| compound | space group | case | theory | remark | result |
|---|---|---|---|---|---|
| trigonal Mo₂TiSe₂Te₄ | #156 | substitutional antimony on the tellurium site (Sb_Te) (site 2 of 4), substituted fraction x = 1/16 | DFT (LDA) | doubtful | total magnetization of the cell 0.000 μB; largest local spin magnetic moment μ_spin 0.000 μB |
| trigonal Al₂Nb₄CN | #164 | - | DFT (LDA) | - | mean density of states in a window of roughly ±0.4 eV centred on E_F 0.377 states/eV per atom |
| rhombohedral Nb₂TaHfC₄ | #160 | - | DFT-PBEsol | - | mean density of states in a window of roughly ±0.4 eV centred on E_F 0.311 states/eV per atom |
| Nb3S4 | P63/m | Br substituting for S (6-fold site), 6.25% Br | DFT-HSE06 | - | mean density of states in a window of roughly ±0.4 eV centred on E_F 0.295 states/eV per atom |
| orthorhombic GaMnZr₂Hf₃Sb₂ | #38 | - | vdW-DF2 | - | cell volume per atom 22.8 A^3/atom |
| ilmenite-type zinc tin trioxide (101̄1) surface | #148 | 13.1 Å thick | rigid-ion Morse (force field) | - | surface energy γ 2.51 J/m² |
| cubic ordered VCoSi₀.₇₅Ge₀.₂₅ | #215 | - | DFT-PBEsol | - | enthalpy of formation -0.57 eV/atom |
| trigonal Sn₂Ti₆O (0001) surface | #164 | 9.4 Å thick | DFT-PBEsol | - | workfunction 4.39 eV |